Within r²SCAN, GaPd$_{2}$LaMg [I$\bar{4}$m2] is found to have a lattice parameter a of 4.155 Å and a cell parameter along the c axis of 11.85 Å. Within r²SCAN, Ti3NSe [Cmcm] is found to have a lattice parameter a of 3.244 Å, a unit-cell parameter b of 10.58 Å and a cell parameter along the c axis of 7.811 Å. Within r²SCAN, the point defect Cu$_\text{Rh}$ (next to 3 Cr and 9 Rh) in Rh$_{3}$Cr [P$\bar{6}$m2] (1 in every 27 substituted) is found to have a lattice parameter a of 2.667 Å, a cell parameter along the c axis of 8.515 Å, an average distance from the dopant site to its 12 nearest neighbors of 2.642 Å and a change in average atomic volume of -0.360 %. Within rev-vdW-DF2, Pb$_{2}$Se$_{3}$ [C2/m] is found to have a lattice parameter a of 7.678 Å, a unit-cell parameter b of 4.378 Å, a cell parameter along the c axis of 9.937 Å, a calculated density of 7.202 g/cc, an average nearest-neighbor distance of 2.758 Å and a mean bond length at the Pb site for 6-fold coordination of 3.062 Å. Within r²SCAN, the point defect N$_\text{B}$ in CaB$_{12}$Sn [Fm$\bar{3}$m] (1 in every 48 substituted) is found to have a lattice parameter a of 8.321 Å, an average distance from the dopant site to its 5 nearest neighbors of 1.682 Å and a change in average atomic volume of -0.440 %. The point defect Si$_\text{Ga}$ (site 1 of 2) in GaSr$_{3}$Sb$_{3}$ [P2$_{1}$/c] (1 in every 8 substituted) was studied in r²SCAN, where its lattice parameter a equals 11.81 Å, its unit-cell parameter b equals 14.57 Å, its cell parameter along the c axis equals 13.57 Å, its average distance from the dopant site to its 4 nearest neighbors equals 2.700 Å and its change in average atomic volume equals -0.164 %. Within r²SCAN, the point defect Ti$_\text{Ca}$ in Pt$_{3}$IrCa$_{2}$Si$_{4}$ [C222] (1 in every 6 substituted) is found to have a lattice parameter a of 5.751 Å, a unit-cell parameter b of 5.746 Å, a cell parameter along the c axis of 10.14 Å, an average distance from the dopant site to its 16 nearest neighbors of 3.152 Å and a change in average atomic volume of -1.640 %. Within r²SCAN, the point defect Pt$_\text{Ni}$ in SnNiSc [F$\bar{4}$3m] (1 in every 8 substituted) is found to have a lattice parameter a of 6.171 Å, an average distance from the dopant site to its 8 nearest neighbors of 2.763 Å and a change in average atomic volume of 1.611 %.